Calculated properties

bare Al(111), ordered monolayer of the sulfonic acid C18H38O3S (R-SO3H → RSO3* + ½ H2, R = octadecyl), 3.63 molecules per nm², 1 per cell / rev-vdW-DF2 (remark: this kind of calculation missed its lab check) / coating thickness t (highest atom of the surface before coating to highest atom of the monolayer, H ignored) 18.5 Å